Computed values

Compound; System; Functional; Remark; Fermi level above the amorphous Al2O3 VBM at which charge states 0 and -1 have equal formation energy [eV]; Fermi level above the amorphous Al2O3 VBM at which charge states -1 and -2 have equal formation energy [eV]
O_i point defect near the interface of a-Al2O3 on a-SiO2; host: amorphous SiO2, depth from interface 2: 0.7 Å, coordination at charge +1: 1 Al + 1 Si, at charge -2: 1 Al + 1 Si; HISS; "one site in one model; the defect moves or rebonds away from this site; its depth differs with its charge; the same calculation in HSE06 missed its lab check"; 2.57; 2.67